Simulation summary

Formula; System; Method; Remark; log₁₀ K_bind (25 °C)
formation of [Al(C6H5O3)(H2O)4]²⁺ and 2 H2O from [Al(H2O)6]³⁺ and C6H5O3⁻ in aqueous solution; ligand, in any protonation state: maltolate; r2SCAN-D4/SMD//B3LYP-D4 with no outer waters; "the same calculation in ωB97M-V/SMD missed its lab check; the method's mean absolute error on like measurements is 8.8 log units"; 24.0